First-principles data

Formula, Symmetry, Case, Method, Result, expt.
Cs2AgAlF6, "Fm-3m, no. 225", -, r2SCAN, mass density 5.20 g/cm^3; energy above the convex hull of competing phases -25 meV/atom; cohesive energy of the solid 4.37 eV per atom, -
SrLaRu4As4, "C2/m, no. 12", -, r2SCAN, net spin moment 0.0 μ_B/atom, -
BaAg2ZrS4, "I222, no. 23", -, HSE06, formation energy per atom -1.3 eV per atom, -
ScCuSi, P-6m2, -, r2SCAN, formation energy per atom -0.7 eV per atom, -
YbScNiSi2, "C2/m, no. 12", -, r2SCAN, mass density 6.40 g/cm^3; energy above the convex hull of competing phases 48 meV/atom; cohesive energy of the solid 4.80 eV per atom; electronic DOS g(E_F) 0.62 per eV per atom, -
Fe2TeO6, "P2_1, no. 4", -, r²SCAN+rVV10, maximum magnetic moment on an individual atom 3.78 μ_B; saturation magnetisation μ_0M_s 0.00 T; FM stabilisation energy against the most favourable competing order -204 meV per magnetic atom, "Fe2TeO6 (P42/mnm): ordered moment 4.19 μB (for Fe, 4.2 K)"
TiVNi2Ga2, P63/mmc, -, PBE, maximum magnetic moment on an individual atom 1.12 μ_B; saturation magnetisation μ_0M_s 0.00 T; modulus of the electron spin polarization P(E_F) 0.0 %; FM stabilisation energy against the most favourable competing order -8 meV per magnetic atom, -
CaSc2ZrO6, R3, -, r2SCAN, formation energy per atom -3.7 eV per atom, -
LaIr2P2, "C2, no. 5", -, PBE, formation energy per atom -1.0 eV per atom, -
Cs2HfF6, "P-3m1, no. 164", -, G0W0 with the Bethe-Salpeter equation (from r²SCAN), calculated E_g^opt (G0W0+BSE) 9.32 eV; lowest direct exciton energy (G0W0+BSE) 9.32 eV; calculated E_b of the optical-gap exciton 2.51 eV, -
CdTe, "P4_2/mnm, no. 136", -, r²SCAN+rVV10, formation energy per atom -0.5 eV per atom, "CdTe (zincblende, F-43m): formation enthalpy -22.1 kcal/mol"
chalcopyrite CuAlTe2, -, -, HSE06, calculated direct gap E_g^dir 2.22 eV; mass density 5.19 g/cm^3; energy above the convex hull of competing phases -84 meV/atom, "band gap 2.06 eV, density 5.5 g/cm³ (chalcopyrite)"
VSeI, P21/m, "double counting: following, kelvin: 600", "PBEsol+DMFT at 600 K, paramagnetic", band gap of the paramagnetic state from DMFT 0.0 eV; ratio of the DMFT effective mass to the band mass 4.4; DMFT Sommerfeld coefficient C_el/T per formula unit 49.2 mJ/(mol K²); maximum persistent local magnetic moment along one axis in the paramagnetic state (DMFT) 2.0 μ_B; max. local √⟨m_z²⟩ (DMFT) 2.47 μ_B, -
ThSCl, "Pmmn, no. 59", -, "the learned potential PET-MAD, at its own relaxed structure and not DFT's", volume of the structure optimised with an ML potential alone 29.59 Å³/atom; MLIP formation energy of the MLIP-relaxed structure -2.203 eV per atom; MLIP hull distance at the MLIP-optimized geometry 138 meV/atom, -
Li2MnCrS4, "Pc, no. 7", -, PBE, mass density 2.53 g/cm^3; energy above the convex hull of competing phases 124 meV/atom; cohesive energy of the solid 3.77 eV per atom, -
RbMnFeF6, "Imma, no. 74", -, r²SCAN+U, net spin moment 0.0 μ_B/atom, -